NiAl [Pm-3m], free-standing 1.07 nm thick (111) film, 13 atomic layers, both faces Al-terminated, with 7.1 N atoms/nm² adsorbed in an ordered layer on the top face by r²SCAN (remark: not checked against measurements) -> E_ads per N atom (vs. ½ N2, negative = exothermic, ZPE excluded) -0.22 eV